Simulation summary

Within DFT-r2SCAN, tetragonal silicon carbide (#119) (biaxial ε∥ = +2%, (001) plane) (remark: doubtful) is found to have an energy relative to the unstrained cell of 3.294 meV/atom.
monoclinic lithium iron(III) pyrophosphate (#4) (biaxial ε∥ = +3%, (001) plane) was studied in CHGNet 0.3.0 (machine-learned potential), where its energy relative to the unstrained cell equals 5.431 meV/atom and its mean in-plane stress, positive in tension equals 2.380 GPa.
Within SevenNet-0 (machine-learned potential), monoclinic SnGeSi2O8 (#5) (-1.6% uniaxial strain parallel to [100]) is found to have an energy relative to the unstrained cell of 0.418 meV/atom and a uniaxial stress, positive in tension of -0.484 GPa.
Within DFT-PBE, orthorhombic calcium carbonate (#62) (uniaxially strained by +2% along [001], zero transverse strain) is found to have an energy relative to the unstrained cell of 0.936 meV/atom and a uniaxial stress, positive in tension of 1.615 GPa.